{"compound": "GdMnSc30Te16S32", "space_group": "Pmm2", "method": "r²SCAN+rVV10", "remark": "the magnetic order is undecided", "largest atomic moment [μB]": 6.97, "magnetisation [T]": 0.06, "lead of parallel spins over the best other order [meV per magnetic atom]": -1}
{"compound": "TiSeS", "space_group": "Imma", "method": "r2SCAN meta-GGA", "density [g/cm³]": 4.16, "energy above competing phases [meV/atom]": 25, "cohesive energy [eV/atom]": 4.77, "states at Fermi level [per eV per atom]": 0.04}
{"compound": "Ag2GeTeS2", "space_group": "Imm2", "system": "neutral Ge vacancy", "method": "r²SCAN+rVV10", "change of the net moment by a vacancy [μB]": 0.00}
{"compound": "LiSiAsSe", "space_group": "Pca21", "method": "HSE06 hybrid DFT", "calculated least direct gap [eV]": 3.12, "calculated band gap with spin-orbit coupling [eV]": 2.51}
{"compound": "U2ZrO4Cl8", "space_group": "P-1", "system": "(001) surface", "method": "HSE06, as a correction to r²SCAN", "ionisation energy by HSE06 [eV]": 8.39, "electron affinity by HSE06 [eV]": 5.55}
{"compound": "Sc3Si2", "space_group": "P4/mbm", "method": "r2SCAN meta-GGA", "density [g/cm³]": 3.27, "energy above competing phases [meV/atom]": 54, "cohesive energy [eV/atom]": 5.05, "states at Fermi level [per eV per atom]": 0.75}
{"compound": "IrSn2Ge", "space_group": "Cmce", "system": "(100) face, slab: large", "method": "RPBE", "adsorption energy of CH3 by RPBE [eV]": 0.89}
{"compound": "ZnPtV2O8", "space_group": "C2/m", "system": "(101) face, on: cation", "method": "r²SCAN+U", "adsorption energy of H2O on a metal or metalloid ion [eV]": -2.15, "adsorption energy of NH3 on a metal or metalloid ion [eV]": -3.01, "adsorption energy of H2O on a metal or metalloid ion less that of NH3 [eV]": 0.86}
{"compound": "Rh2PtGeBi2", "space_group": "P63/mmc", "method": "r²SCAN+rVV10", "density [g/cm³]": 12.51, "cohesive energy [eV/atom]": 4.70, "states at Fermi level [per eV per atom]": 0.497}
{"compound": "Cd4Al6Te13", "space_group": "I-43m", "method": "HSE06 hybrid DFT", "calculated band gap [eV]": 1.24}
{"compound": "K3NaIr8Zn4Ge8", "space_group": "P4mm", "method": "r²SCAN+rVV10", "density [g/cm³]": 8.56, "energy above competing phases [meV/atom]": 30, "cohesive energy [eV/atom]": 4.63, "states at Fermi level [per eV per atom]": 0.28}
{"compound": "Mg2Ti5N8", "space_group": "C2/m", "method": "HSE06 hybrid DFT", "calculated band gap [eV]": 1.19}